Simulation summary

r2SCAN gives Mn at the Σ17 (410)[001] symmetric tilt grain boundary in fcc Cu (substituting for Cu, 1.26 solute atoms per nm²) a min. Mn-Cu interatomic distance, d_min of 2.64 Å, a net atomic charge of the Mn solute from Bader analysis of 0.83 e, a normal expansion relative to the clean grain boundary of 0.03 Å and a m_Mn, magnetic moment of the Mn solute of 4.22 μB.